We ran PET-OMAD-S (machine-learned potential) on Ti5Ir [#123] and found that its average volume per atom is 16 Å³/atom.